otherwise clean Ge(001)-2×1, reaction NH2* → NH* + H* (decomposition of an adsorbed fragment; the group's H moves to a surface Ge atom that is three or more bonds from its site, and its N atom bonds to a surface Ge atom that is bonded to its site) at the two atoms of one dimer (Ge-NH2 and Ge-H), 2.56 nm² cell by transition-state theory on RPBE//r²SCAN+rVV10 (remark: r2SCAN+rVV10 missed its lab check on barriers) -> log10 k (k in s⁻¹) at 300 °C -3.9, log10 k (k in s⁻¹) at 400 °C -1.6, log10 k (k in s⁻¹) at 500 °C 0.2
dehydroxylated α-quartz SiO2(0001) with siloxane bridges, etch step (*O)2SiF2 + HF(g) + HF(g) → (*O)SiF3 + *OH + HF(g) (HF breaking the Si-O back bond, with a second HF as the proton's relay; once the site has reacted with 2 HF), 1.44 nm² cell by transition-state theory on HSE06-D3(BJ)//r²SCAN+rVV10 with a CCSD(T) cluster correction (remark: r2SCAN+rVV10 missed its lab check on barriers) -> log₁₀[k(25 °C)/s⁻¹] for reaction from the adsorbed complex -5.3, log₁₀[k(250 °C)/s⁻¹] for reaction from the adsorbed complex 1.8, log₁₀[k(600 °C)/s⁻¹] for reaction from the adsorbed complex 5.5
hydroxylated anatase-phase TiO2 (001), terminal OH site density 4.7 per nm², reaction O-Ti(NMe2)3* → O-TiH(NMe2)2* + MeN=CH2 (β-hydride elimination; following O-H* + Ti(NMe2)4 → O-Ti(NMe2)3* + HNMe2; the grafted Ti is bonded to one O of the surface), 1.28 nm² cell by transition-state theory on r²SCAN+rVV10 (remark: not checked against measurements; the products lie above the transition state; the saddle may be that of another motion; the starting surface has a lower form) -> log10 k (k in s⁻¹) at 100 °C -14.3, log10 k (k in s⁻¹) at 200 °C -8.5, log10 k (k in s⁻¹) at 300 °C -4.7, log10 k (k in s⁻¹) at 400 °C -2.0
H-covered Si(110), reaction H* + H* → H2(g) (recombinative desorption) at two top atoms that face each other across a trough (Ge-H and Ge-H), 1.25 nm² cell by transition-state theory on r²SCAN+rVV10 (remark: this method missed its lab check on barriers) -> log10 k (k in s⁻¹) at 400 °C 0.9, log10 k (k in s⁻¹) at 600 °C 4.1, log10 k (k in s⁻¹) at 800 °C 6.1, log10 k (k in s⁻¹) at 1000 °C 7.5